First-principles data

At the DFT (LDA) level, BiGaO2S (space group No. 99) shows a mean atomic volume of 16 Å^3/atom. At the DFT (PBEsol) level, GeSi4C5 (space group No. 156) shows a mean atomic volume of 11 Å^3/atom. According to hybrid DFT (HSE06), TaPd5Zn4 (space group No. 123) has a mean atomic volume of 15 Å^3/atom. According to DFT (r2SCAN), TaRu2RhAl2 (space group No. 99) has a mean atomic volume of 14 Å^3/atom.